Q: What does DFT-LDA give for neutral S_Ag in lenaite (silver iron disulfide) (40-atom cell, from the pure elements) (remark: doubtful: it includes the strain energy of another functional's geometry)?
A: The E_form is 0.80 eV.

Q: What does DFT-LDA give for neutral S_i in HgCuSI [Pna21] (32-atom cell, from the pure elements) (remark: doubtful: it includes the strain energy of another functional's geometry)?
A: The E_form is 0.48 eV.

Task: estimate the PET-OMat-S (machine-learned potential) result for a neutral Ti vacancy (site 1 of 3) in MgTi5Ni6 [C2/m] (24-atom cell, from the pure elements).
Answer: E_form 0.92 eV

Q: What does DFT (PBEsol) give for neutral V_Ge (site 10 of 13) in SnGe13C2 [Cm] (48-atom cell, from the pure elements)?
A: The E_form is -1.35 eV.

Task: estimate the DFT-LDA result for neutral V_Te (site 2 of 2) in PtHf3S4Te4 [P2/m] (24-atom cell, from the pure elements) (remark: doubtful: it includes the strain energy of another functional's geometry).
Answer: E_form 2.67 eV

Q: What does r2SCAN meta-GGA give for neutral V_Ge in HgCuAgGeSe4 [I-4] (32-atom cell, from the pure elements)?
A: The E_form is 2.70 eV.

Q: What does DFT (PBEsol) give for neutral Cr_Ni (site 1 of 5) in CuNi14Cr [P4/mmm] (32-atom cell, from the pure elements) (remark: doubtful)?
A: The E_form is -0.49 eV.

Task: estimate the DFT (PBEsol) result for neutral Pt_i in Ga3Pt3Sc [R-3] (28-atom cell, from the pure elements).
Answer: E_form 0.85 eV

Task: estimate the r2SCAN meta-GGA result for neutral V_Zn (site 3 of 3) in GaZn3Sr4 [Pmm2] (32-atom cell, from the pure elements).
Answer: E_form 0.81 eV

Q: What does DFT (PBEsol) give for neutral Ti_W in WTi2 [P-3m1] (27-atom cell, Ti-rich)?
A: The E_form is 0.29 eV.

Q: What does r2SCAN meta-GGA give for a neutral Ba-on-Mg antisite in BaMg2AuZn [I4mm] (25-atom cell, from the pure elements)?
A: The E_form is 0.71 eV.

Q: What does HSE06 hybrid DFT give for neutral V_In (site 1 of 2) in In3Sc2Y3N8 [C2/m] (32-atom cell, from the pure elements) (remark: doubtful: it includes the strain energy of another functional's geometry)?
A: The E_form is 6.25 eV.